{"compound": "TlCaO2Br", "space_group": "P21/m", "method": "r2SCAN", "enthalpy of formation [eV/atom]": -1.72}